Crystal; Space group; Theory; Magnetic moment [μB/atom]
Rb4PtP2; R-3m; r2SCAN+rVV10; 0.0